DFT results

At the r²SCAN+rVV10//rev-vdW-DF2 level, the Ru(acac)3 adsorbate on the (10-15) face of Ru bearing an adlayer of 10.6 boron atoms per square nanometer (1.69 nm² cell, acac: acetylacetonate) (remark: the same calculation in rev-vdW-DF2 missed its lab check on clean surfaces; the surface itself rearranges; the program warned about an electronic state; the search may have missed a lower arrangement of the layer) shows an adsorption energy (negative if bound) of -3.64 eV.

At the r²SCAN+rVV10//rev-vdW-DF2 level, SiH3CH3 adsorbed on silicon-terminated Mo3Si(110) after deposition of 8.9 at./nm² of silicon (simulation cell of 1.35 nm² in the surface plane) (remark: the same calculation in rev-vdW-DF2 missed its lab check on clean surfaces) shows an adsorption energy (negative if bound) of -0.36 eV.

At the rev-vdW-DF2 level, atomically adsorbed iodine on PF3-covered CoSi2(111) (Si-terminated, initial PF3 coverage 1.8/nm²) (simulation cell of 1.12 nm² in the surface plane) (remark: this method missed its lab check on clean surfaces) shows an adsorption energy (negative if bound) of -2.44 eV and a change in adsorption energy from the clean surface (positive if weaker) of 0.08 eV.

According to r²SCAN+rVV10//rev-vdW-DF2, Rh(CH2CHCH2)(CO)2 adsorbed on Si-terminated MnP-type RhSi(011) (axes b < a < c) precovered with 7.6 I per nm² (1.58 nm² cell) (remark: the same calculation in rev-vdW-DF2 missed its lab check on clean surfaces; an adsorbed state may be short-lived) has an adsorption energy (negative if bound) of -0.71 eV.

At the RPBE//rev-vdW-DF2 level, MoOCl4 on CO-precovered Mo(110) (10.7 CO/nm²) (simulation cell of 1.12 nm² in the surface plane) (remark: the same calculation in rev-vdW-DF2 missed its lab check on clean surfaces; a pose with a barely broken bond is lower; an adsorbed state may be short-lived; it may split as it lands) shows an adsorption energy (negative if bound) of 0.15 eV.

At the HSE06-D3//r²SCAN+rVV10 level, SiH2Cl2 on hydroxylated SrO-terminated tetragonal SrTiO3(001) with 3.3 μ2-OH (Sr–OH–Sr) and 3.3 lattice OH per nm² (adsorbed without dissociation, 0.83/nm²) (remark: not checked against measurements; partly dissociated, with a bond stretched by over 18%; the real surface's reconstruction is left out; the surface is metastable, as it has a lower form; at best metastable, as a reacted form is lower in r2SCAN+rVV10; a bond of the surface opens) shows an adsorption energy (negative if bound) of -2.81 eV.

At the RPBE//rev-vdW-DF2 level, WOF4 adsorbed on Si-terminated tetragonal WSi2(112) precovered with 12.9 O per nm² (1.24 nm² cell) (remark: the same calculation in rev-vdW-DF2 missed its lab check on clean surfaces; the surface itself rearranges; it may split as it lands; may include a further rebuilding of the surface) shows an adsorption energy (negative if bound) of 0.20 eV and a change in adsorption energy from the clean surface (positive if weaker) of 0.22 eV.

According to rev-vdW-DF2, BH3 adsorbed on Ir(211) precovered with 14.6 F per nm² (1.09 nm² cell) (remark: this method missed its lab check on clean surfaces; the layer rearranges into a higher form than its reference, and a lower one may exist; the layer has a lower arrangement that the search missed) has an adsorption energy (negative if bound) of -1.71 eV.

At the HSE06-D3//r²SCAN+rVV10 level, Si2H6-adsorbed hydroxylated bixbyite In2O3 (111) surface, 3.4 bridging OH groups/nm² (adsorbed without dissociation, 0.56/nm²) (remark: not checked against measurements; at best metastable, as a reacted form is lower in r2SCAN+rVV10; a bond of the surface opens) shows an adsorption energy (negative if bound) of -0.94 eV.

At the RPBE//rev-vdW-DF2 level, RhCl(CO)2 adsorbed on Al-precovered Rh(211) with 5.6 Al atoms per nm² (simulation cell of 1.07 nm² in the surface plane) (remark: the same calculation in rev-vdW-DF2 missed its lab check on clean surfaces; a ligand is bound by another atom than usual; an adsorbed state may be short-lived; it may split as it lands) shows an adsorption energy (negative if bound) of -2.61 eV and a change in adsorption energy from the clean surface (positive if weaker) of 0.03 eV.

According to rev-vdW-DF2, AlH3(N(CH3)3) adsorbed on Al/Ir-terminated IrAl(110) precovered with 2.9 PF3 per nm² (1.02 nm² cell) (remark: this method missed its lab check on clean surfaces; a bond is so stretched that an adsorbate may be little more than its pieces; it may split as it lands) has an adsorption energy (negative if bound) of -3.29 eV and a change in adsorption energy from the clean surface (positive if weaker) of 0.37 eV.

According to HSE06-D3//r²SCAN+rVV10, InMe3 adsorbed on Ge(111), with one Cl on each top Ge atom (adsorbed without dissociation, 0.80/nm²) (remark: not checked against measurements) has an adsorption energy (negative if bound) of -0.48 eV.

At the RPBE-D3//r²SCAN+rVV10 level, phenol adsorbed on bare Si(100), with buckled dimers (p(2×2)) (coverage 0.85 per nm², intact) (remark: the same calculation in r2SCAN+rVV10 missed its lab check) shows an adsorption energy (negative if bound) of -1.01 eV.

According to ωB97M-V//r²SCAN+rVV10, CHF3 on an aminated monoclinic HfO2(001) slab with 3.8 bridging NH2 and 3.8 bridging OH per nm² (adsorbed without dissociation, 0.95/nm²) (remark: not checked against measurements; the surface is metastable, as it has a lower form) has an adsorption energy (negative if bound) of -0.44 eV.

According to RPBE//rev-vdW-DF2, RuF5/RuAl(100) (Al termination, CH3CH(CH2)CH3 precoverage 2.8 nm⁻²) (simulation cell of 1.07 nm² in the surface plane) (remark: the same calculation in rev-vdW-DF2 missed its lab check on clean surfaces; it may split as it lands) has an adsorption energy (negative if bound) of -6.73 eV and a change in adsorption energy from the clean surface (positive if weaker) of 1.04 eV.

At the r²SCAN+rVV10 level, Ti(OMe)4 adsorbed on bare monoclinic ZrO2(-111) (coverage 0.75 per nm², intact) (remark: not checked against measurements; counts from the monomer, though the vapour can be largely dimers) shows an adsorption energy (negative if bound) of -3.74 eV.

According to HSE06-D3//r²SCAN+rVV10, ZnEt2 adsorbed on GaN(0001), with H on three in four of the top Ga atoms (adsorbed without dissociation, 0.95/nm²) (remark: not checked against measurements; partly dissociated, with a bond stretched by over 18%; the slab has an unscreened polarization field; at best metastable, as a reacted form is lower in r2SCAN+rVV10; a bond of the surface opens) has an adsorption energy (negative if bound) of -1.73 eV.

At the rev-vdW-DF2 level, Sc(Me-amd)Cp2 adsorbed on Al/Sc-terminated Al3Sc(111) precovered with 15.3 Al per nm² (2.03 nm² cell, Me-amd: N,N'-dimethylacetamidinate) (remark: this method missed its lab check on clean surfaces; the surface itself rearranges; the layer rearranges into a higher form than its reference, and a lower one may exist) shows an adsorption energy (negative if bound) of -0.97 eV.

At the rev-vdW-DF2 level, CH3N(CH3)CH2CH2NCH2 surface species on a NiAl(100) slab with aluminum termination (remark: this method missed its lab check) shows an adsorption energy (negative if bound) of -3.41 eV and a formation energy (against CH4(g), NH3(g) and H2(g)) of 2.78 eV.

According to HSE06-D3//r²SCAN+rVV10, GaMe3 adsorbed on bare rutile GeO2(110) (adsorbed without dissociation, 0.93/nm²) (remark: not checked against measurements; depends on the slab's thickness; at best metastable, as a reacted form is lower in r2SCAN+rVV10) has an adsorption energy (negative if bound) of -0.96 eV.

At the rev-vdW-DF2 level, BH3 adsorbed on Pt(111) (remark: this method missed its lab check) shows an adsorption energy (negative if bound) of -2.38 eV.

According to optB88-vdW//rev-vdW-DF2, Ni(CH2CHCH2)2 surface species on a Ni2Al3(10-11) slab with aluminum termination (remark: the same calculation in rev-vdW-DF2 missed its lab check; some starts fell apart, so it may be short-lived) has an adsorption energy (negative if bound) of -3.48 eV and a formation energy (against Ni(s), CH4(g) and H2(g)) of 3.78 eV.

At the HSE06-D3//r²SCAN+rVV10 level, BCl3 on alpha-cristobalite SiO2(101) bearing 4.9 surface Si-H bonds per nm² (adsorbed without dissociation, 0.61/nm²) (remark: not checked against measurements) shows an adsorption energy (negative if bound) of -0.38 eV.

At the rev-vdW-DF2 level, SiCl3CH3/Co(0001) (remark: this method missed its lab check) shows an adsorption energy (negative if bound) of -0.47 eV and a formation energy (against CH4(g), SiH4(g), HCl(g) and H2(g)) of -2.85 eV.

At the ωB97M-V//r²SCAN+rVV10 level, ClF3 adsorbate on a fluorinated anatase TiO2(101) slab with 5.2 nm⁻² terminal F and 5.2 nm⁻² bridging F (adsorbed without dissociation, 0.86/nm²) (remark: not checked against measurements) shows an adsorption energy (negative if bound) of -0.30 eV.

At the rev-vdW-DF2 level, the SiH4 adsorbate on the NiSi(111) slab with mixed Ni–Si termination and a pre-existing adlayer of 2.6 PF3 units per nm² (simulation cell of 1.16 nm² in the surface plane) (remark: this method missed its lab check on clean surfaces) shows an adsorption energy (negative if bound) of -0.30 eV and a change in adsorption energy from the clean surface (positive if weaker) of -0.03 eV.

At the rev-vdW-DF2 level, HNMe2 adsorbed on TiN(111), with a full layer of F in the places of the next N (coverage 1.08 per nm², intact) (remark: not checked against measurements; an idealized termination) shows an adsorption energy (negative if bound) of -0.28 eV.

According to RPBE//rev-vdW-DF2, adsorbed CH2CCH2 on the Ni-terminated δ-phase Ni2Si(100) slab (lattice parameters b < a < c) with a preadsorbed SiCl coverage of 8.6 nm⁻² (simulation cell of 1.05 nm² in the surface plane) (remark: the same calculation in rev-vdW-DF2 missed its lab check on clean surfaces; the layer has a lower arrangement that the search missed) has an adsorption energy (negative if bound) of 0.12 eV.

At the RPBE//rev-vdW-DF2 level, NiCl2 adsorbed on silicon-terminated NiSi2(111) after deposition of 15.6 at./nm² of silicon (simulation cell of 1.15 nm² in the surface plane) (remark: the same calculation in rev-vdW-DF2 missed its lab check on clean surfaces; an adsorbed state may be short-lived; it may split as it lands) shows an adsorption energy (negative if bound) of -2.14 eV and a change in adsorption energy from the clean surface (positive if weaker) of 0.00 eV.

According to optB88-vdW//rev-vdW-DF2, the CH3 adsorbate on a tetragonal MoSi2(112) slab with Si termination and a pre-existing I adlayer of 5.6 atoms nm⁻² (simulation cell of 1.24 nm² in the surface plane) (remark: the same calculation in rev-vdW-DF2 missed its lab check on clean surfaces; the surface itself rearranges; the search may have missed a lower arrangement of the layer) has an adsorption energy (negative if bound) of -2.03 eV and a change in adsorption energy from the clean surface (positive if weaker) of 0.79 eV.

According to RPBE-D3//r²SCAN+rVV10, Mo(CO)6 adsorption on Si0.5Ge0.5(100), each dimer OH-terminated at Si and H-terminated at Ge, in an alternating (zigzag) arrangement along the row (adsorbed without dissociation, 0.82/nm²) (remark: not checked against measurements; one random arrangement of the alloy) has an adsorption energy (negative if bound) of -0.53 eV.

At the RPBE//rev-vdW-DF2 level, Si2H6 adsorbed on Si-terminated PtSi(011) (axes b < a < c) precovered with 3.8 CH2CHCH2 per nm² (1.58 nm² cell) (remark: the same calculation in rev-vdW-DF2 missed its lab check on clean surfaces) shows an adsorption energy (negative if bound) of 0.30 eV and a change in adsorption energy from the clean surface (positive if weaker) of 0.08 eV.